La4AsPTe2 (Pmm2, no. 25), -2% biaxial strain in the (001) plane by EV93 → density of states within about 0.2 eV of the Fermi level 0.374 states/eV per atom
HfNbCSi (R3m, no. 160) by rev-vdW-DF2 → density of states within about 0.2 eV of the Fermi level 0.723 states/eV per atom, mean Fermi velocity 3.301 10⁵ m/s